WC run on VW₃O₈ [Immm, #71] (remark: doubtful: it includes the strain energy of another functional's geometry) finished: ΔE_mix vs. P42/mnm VO₂ and P42/mnm WO₂ = -21.72 meV/atom
WC run on V₃WO₈ [Immm, #71] (remark: doubtful: it includes the strain energy of another functional's geometry) finished: ΔE_mix vs. P42/mnm VO₂ and P42/mnm WO₂ = -33.28 meV/atom